{"formula": "ordered CdS0.25Te0.75", "sg": "Pmn21, #31", "case": "As_Te center (site 2 of 2), 16.7% As-doped", "xc": "hybrid DFT (HSE06)", "theoretical max. energy gap near EF [eV]": 1.235, "theoretical energy gap between occupied and unoccupied states [eV]": 0.000}
{"formula": "RaCd2As2", "sg": "P-3m1", "case": "Si substituting for As, 25% Si", "xc": "TASK", "theoretical max. energy gap near EF [eV]": 0.283, "theoretical energy gap between occupied and unoccupied states [eV]": 0.000}
{"formula": "GeSi7", "sg": "P-4m2", "case": "Bi substituting for Ge, 1 in 4", "xc": "hybrid DFT (HSE06)", "theoretical max. energy gap near EF [eV]": 0.662, "theoretical energy gap between occupied and unoccupied states [eV]": 0.000}
{"formula": "ZrOTe", "sg": "P4/nmm, #129", "case": "Se_Te center, 1 out of 8", "xc": "LMBJ", "theoretical max. energy gap near EF [eV]": 1.061, "theoretical energy gap between occupied and unoccupied states [eV]": 1.061}